Simulation summary

compound & space group & case & method & remark & quadrupole coupling eQVzz/h of ⁷³Ge [MHz] & net spin on the atom (in its Voronoi cell) [electrons] \\
\hline
alpha-quartz GeO$_2$ & P3$_1$21, #152 & magnesium on the germanium site, charge +1, spin 3/2, about C2 symmetry, nucleus: Ge with 4 O at 1.73 to 1.75 Å, 4.03 Å from the atom with the most spin, mean of 2 alike & DD-PBE0 on HSE06 geometries & a lower, rearranged state exists; the ground state is unsure & 10.5 & -0.007 \\
4H-SiC & P63mc & B on C's site next to Ge on Si's site, 4H polytype, charge 0, spin 1/2, on the hexagonal site of Si and the quasi-cubic site of C, about C1 symmetry, nucleus: Ge with 3 C at 1.94 to 1.99 Å and 1 B at 2.01 Å, part of the defect, 2.01 Å from the atom with the most spin & PBEsol on HSE06 geometries & - & -23.8 & 0.050 \\
AlN & - & hafnium–germanium defect pair (Hf$_{\mathrm{Al}}$–Ge$_{\mathrm{Al}}$), charge -1, spin 1/2, about Cs symmetry, nucleus: Ge with 3 N at 1.99 to 2.00 Å and 1 Hf at 2.59 Å, part of the defect, 2.59 Å from the atom with the most spin & PBEsol on HSE06 geometries & - & 53.0 & 0.165 \\